1. RbBrF2(11-20) surface [R-3m, no. 166], 4.6 Å thick: r²SCAN theoretical band gap 3.89 eV
2. Y3Cu2In3 [P-62m, no. 189]: HSE06 theoretical band gap 0.00 eV
3. Sc2Co2Si(100) surface [C2/c, no. 15], 12.7 Å thick: HSE12s theoretical band gap 0.00 eV
4. LaNiAgSi2 [P4/nmm, no. 129]: r²SCAN theoretical band gap 0.00 eV